Simulation summary

Crystal; Symmetry; Theory; Result
In2Ga3As4Sb; #160; GGA-PBEsol; "second-order elastic constant C44 25.94 GPa; Hill-averaged Poisson ratio 0.288; Vickers hardness H_V from an empirical formula 4.265 GPa; v_L (polycrystal) 4.162 km/s; v_t (polycrystal) 2.269 km/s; Debye characteristic temperature from elastic data 254.2 K"
Cd2Zn5S5Te2; #160; Stillinger-Weber (force field); "second-order elastic constant C44 29.63 GPa; Hill-averaged Poisson ratio 0.317; v_L (polycrystal) 5.387 km/s; v_t (polycrystal) 2.786 km/s; Debye characteristic temperature from elastic data 323.3 K"
Ti2PtAg; #123; MACE-MPA-0 (machine-learned potential); "second-order elastic constant C44 65.81 GPa; Hill-averaged Poisson ratio 0.388; v_L (polycrystal) 4.415 km/s; v_t (polycrystal) 1.891 km/s; Debye characteristic temperature from elastic data 250.9 K"
MgYNi2Bi2; #164; PET-OMat-S (machine-learned potential); "second-order elastic constant C44 21.13 GPa; Hill-averaged Poisson ratio 0.358; v_L (polycrystal) 3.487 km/s; v_t (polycrystal) 1.640 km/s; Debye characteristic temperature from elastic data 200.9 K"
SrCuGaN; #129; GGA-PBEsol; "second-order elastic constant C44 32.58 GPa; Hill-averaged Poisson ratio 0.313; v_L (polycrystal) 4.779 km/s; v_t (polycrystal) 2.493 km/s; Debye characteristic temperature from elastic data 324.6 K"
BaFeSO6; P312; SevenNet-l3i5 (machine-learned potential); "second-order elastic constant C44 31.81 GPa; Hill-averaged Poisson ratio 0.342; v_L (polycrystal) 5.684 km/s; v_t (polycrystal) 2.785 km/s; Debye characteristic temperature from elastic data 389.4 K"
Ca2AuN; #166; PET-MAD-S 1.6 (machine-learned potential); "second-order elastic constant C44 31.43 GPa; Hill-averaged Poisson ratio 0.272; v_L (polycrystal) 4.175 km/s; v_t (polycrystal) 2.335 km/s; Debye characteristic temperature from elastic data 284.8 K"
Mg2Zn3O5; I-4m2; PET-OMAD-S+D3(BJ) (machine-learned potential); "second-order elastic constant C44 63.38 GPa; Hill-averaged Poisson ratio 0.367; v_L (polycrystal) 6.433 km/s; v_t (polycrystal) 2.950 km/s; Debye characteristic temperature from elastic data 436.9 K"